Calculations on the (100) surface of AgTiO(AsO4) in C2/c (ending in O over O and AgTiOAs, from the bulk band edges) with r2SCAN meta-GGA yield an electron affinity of 4.73 eV.
Calculations on He diffusing interstitially in bixbyite indium sesquioxide (q = 0) with HSE06 hybrid DFT (remark: this method missed its lab check) yield a migration barrier (in all three dimensions) of 0.92 eV.